First-principles data

When SrZrCo2 (space group P4/mmm) (on the lattice of CaZrCo2) is calculated with HSE06, the density of states N(E) averaged over approximately E_F ± 0.2 eV is 0.596 states/eV per atom, the spin polarization near E_F is -22.17 % and the maximum local spin moment is 1.693 μ_B.
We ran PBEsol on HfTi2 (space group No. 189) (on the lattice of HfZr2) and found that its density of states N(E) averaged over approximately E_F ± 0.2 eV is 1.253 states/eV per atom.
When Hf4N (space group No. 221) is calculated with PBEsol, the density of states N(E) averaged over approximately E_F ± 0.2 eV is 0.809 states/eV per atom, the Hill-averaged shear modulus G_H is 91.31 GPa, the Hill Young's modulus E_H is 230.2 GPa, the elastic stiffness c11 is 260.5 GPa, the elastic stiffness c12 is 110.0 GPa and the elastic stiffness c44 is 103.9 GPa.
We ran PBEsol on CeIrCoO6 (space group P312) and found that its density of states N(E) averaged over approximately E_F ± 0.2 eV is 0.763 states/eV per atom, its spin polarization near E_F is -76.16 % and its maximum local spin moment is 0.545 μ_B.